Computed values

hexagonal Br3 Cs1 Ni1(11$\bar{2}$0) surface (space group P6$_3$/mmc, no. 194) (14.8 Å film) was studied in r2SCAN+rVV10, where its maximum local spin moment equals 1.558 μB.

The neutral H interstitial in rhombohedral B2 O6 Pb1 Ra1 (space group R$\bar{3}$, no. 148) (40-atom cell) was studied in r²SCAN (remark: doubtful: two programs disagree under PBEsol), where its maximum local spin moment equals 0.713 μB.